Calculated properties

With r²SCAN, we obtain for a Ga atom (bonded to 4 O; to 5 O without the defect; 3.81 Å from the defect) at an O vacancy holding one H (charge +1; as H on metal; the missing O was bonded to 2 In and 1 Ga; nearest metals Ga at 1.9 Å, In at 2.0 Å, In at 2.4 Å, Ga at 3.3 Å and Zn at 3.4 Å) in amorphous InGaZnO<sub>4</sub> generated with a cooling rate of 3 K/ps (remark: such values missed their lab check; a learned potential made the glass) a gallium-71 quadrupolar coupling C_Q of 18.7 MHz and an electric-field-gradient (EFG) asymmetry η of 0.56.